Calculated properties

At the TASK level, Al4 Fe1 Ti3 in P4/mmm, tetragonal (lattice parameters set to Mn3FeAl4 values) shows a density of states within about 0.2 eV of the Fermi level of 0.682 states/eV per atom.